DFT results

Crystal; Case; Theory; Remark; Result
bare monoclinic HfO2(001); "C atom (bonded to 3 H and Si; one of 3 alike) of intact adsorbed SiHMe3, coverage 0.95 per nm²"; PBEsol ΔSCF on r2SCAN+rVV10 geometries; "not checked against measurements; the surface is metastable, as it has a lower form; at best metastable, as a reacted form is lower"; core-level C 1s binding-energy shift (relative to C bonded to 3 H and Si in gaseous SiHMe3) -0.06 eV
F-terminated α-cristobalite SiO₂(101) (4.9 F/nm²); C atom (bonded to H, O and 2 C) of intact adsorbed AlMe2(OiPr), adsorbate coverage of 0.61 per nm²; PBEsol ΔSCF on r2SCAN+rVV10 geometries; not checked against measurements; core-level C 1s binding-energy shift (relative to C bonded to H, O and 2 C in gaseous AlMe2(OiPr)) 1.28 eV